Simulation summary

Compound & Space group & Theory & Result \\
\hline
monoclinic Ba₂MgIn₂Bi₄ & C2/m, monoclinic & r2SCAN+rVV10 & bulk modulus B_0 33 GPa \\
monoclinic Sm₂(CN₂)₃ & C2/m, monoclinic & r2SCAN shifted to the HSE06 gap & zero-frequency electronic refractive index 2.07; electronic dielectric constant 4.30; refractive index at 589 nm 2.14; birefringence Δn at long wavelengths 0.745; Δn(589 nm) 0.832; Abbe number (ν_d) 22 \\
tetragonal Sc₂TaPt₉ & P4/mmm, tetragonal & r2SCAN meta-GGA & ρλ product along the least favorable axis 29.9 ×10⁻¹⁶ Ω m² \\
monoclinic Cu₃Ti(PO₄)₄ & Pm, monoclinic & r2SCAN meta-GGA & 2p orbital population per O atom (occupied states) 5.0; O 2p-band center vs. VBM (occupied states) -3.55 eV \\
cubic Rb₆MnCl₈ & Fm3̄m, cubic & r2SCAN+U+rVV10 shifted to the HSE06 gap & zero-frequency electronic refractive index 1.54; electronic dielectric constant 2.39; refractive index at 589 nm 1.56; Abbe number (ν_d) 47; E_onset (direct absorption, α = 1/μm) 5.85 eV; calculated offset of the absorption onset above the band gap 0.96 eV \\
CaPd9In2 & P4/mmm & r2SCAN meta-GGA & Fermi-level density of states 0.73 per eV per atom \\
monoclinic CrSnO₄ & C2/m, monoclinic & r2SCAN+U & average on-site plus induced spin moment μ_s per Cr 2 μ_B \\
tetragonal HfTiPd & P4/nmm, tetragonal & r2SCAN meta-GGA & magnitude of the Ti quadrupole coupling constant 11.5 MHz; Ti NQR frequency ν_NQR (highest line) 2.47 MHz; palladium electric field gradient (V_zz) -6.78 ×10²¹ V/m²; quadrupole asymmetry parameter for palladium 0.00; magnitude of the Pd quadrupole coupling constant 108 MHz; Pd NQR frequency ν_NQR (highest line) 32.5 MHz \\